reaction Ru(acac)2(CO)2* → Ru(CH3C(O)CHC(CH2)O)(acac)(CO)2* + H* on Ru(0001) precovered with 7.5 H per nm², 1.59 nm² cell, acac: acetylacetonate; rev-vdW-DF2 (remark: this method missed its lab check on clean surfaces' barriers); E<sub>a</sub> from the adsorbed reactant: 0.15 eV; transition-state destabilisation relative to the clean surface, both energies referenced to the gas (positive = less stable): 0.41 eV
CCHCHCHCCHCH<sub>2</sub>CO(ads) → CH<sub>2</sub>CHCCHCHCHC(ads) + CO(ads) on Rh(111); r2SCAN+rVV10//rev-vdW-DF2 (remark: the same calculation in rev-vdW-DF2 missed its lab check; the slab's lower magnetic state isn't used); E<sub>a</sub> from the adsorbed reactant: 0.79 eV
loss of one H atom from adsorbed CH<sub>3</sub>CO to the Mo(110) surface, leaving CH<sub>2</sub>CO* and H*; r2SCAN+rVV10//rev-vdW-DF2 (remark: the same calculation in rev-vdW-DF2 missed its lab check); E<sub>a</sub> from the adsorbed reactant: 0.43 eV
reaction Ta(N(CH3)2)3(NH3)* → Ta(HN(CH3)2)(N(CH3)2)2(NH2)* on N-terminated ε-TaN(10-11); optB88-vdW//rev-vdW-DF2 (remark: the same calculation in rev-vdW-DF2 missed its lab check); E<sub>a</sub> from the adsorbed reactant: 0.85 eV